| Crystal | Case | Method | Remark | Result |
|---|---|---|---|---|
| corundum (alumina) | interstitial Ru atom (Ruᵢ), net spin 1 μB at charge +3 and 0 μB at charge +2, in a metastable form at charge +3 | r2SCAN | this method missed its lab check | transition level above valence band (+3/+2) 1.07 eV; transition level below conduction band (+3/+2) 6.08 eV |
| (101) surface of α-cristobalite SiO₂ with a single-silanol density of 4.9 nm⁻² | Ru atom (in H3N2Ru; bonded to 2 N, and to 2 O of the surface) of the adsorbed product of the step O-Ru(C5H5)* + N2H4 → O-Ru(NHNH2)* + CpH (earlier: RuCp2 binds at O-H and loses Cp as CpH), coverage 0.61 per nm² | r2SCAN ΔSCF on r2SCAN+rVV10 geometries | its lab check passed, but had no case like this; its calibration, in a metal, may not carry over; the product may have lower forms; about the mean of a spin-split line; less sure for a transition metal in a compound | core-level Ru 3d5/2 binding energy (from the vacuum level of the adsorbate-free surface, calibrated to one measured line) 286.97 eV |
| clean TiN(100) | reaction C4H9S* → C4H9* + S* at a full inhibitor layer of butanethiol (bound by BuSH → C4H9S* + ½ H2; 5.6 per nm²), 1.78 nm² cell | transition-state theory on r2SCAN+rVV10 | this method missed its lab check on layers' densities and losses; the loss may only thin the layer; the product can fall back, so it assumes a further step that takes 1 s; the products may lie far above their lowest places | log10 of the net rate per site in s⁻¹, ignoring competing reactions (150 °C) -24.2; log10 of the net rate per site in s⁻¹, ignoring competing reactions (250 °C) -19.5; log10 of the net rate per site in s⁻¹, ignoring competing reactions (350 °C) -16.3; log10 of the net rate per site in s⁻¹, ignoring competing reactions (450 °C) -14.0 |
| clean Mo(110) | etch step HCl(g) → Cl (on 3 Mo) + H (on 3 Mo) (HCl breaking its H-Cl bond), 1.12 nm² cell | r2SCAN+rVV10 | not checked against measurements | adsorption energy before reaction (negative if bound) -0.43 eV; reaction energy (from the separated reactants to the product) -2.63 eV |